At the CCSD(T)//ωB97X-D3(BJ) level, gaseous MoO(OMe)2 (name: dimethoxooxomolybdenum) (remark: not checked against measurements) shows an anion vertical detachment energy of 1.25 eV. At the r²SCAN-D4//ωB97X-D3(BJ) level, gaseous BCl2(NMe2) (name: dichloro(dimethylamino)borane) (remark: not checked against measurements; the ion is at best metastable) shows an anion vertical detachment energy of 0.80 eV.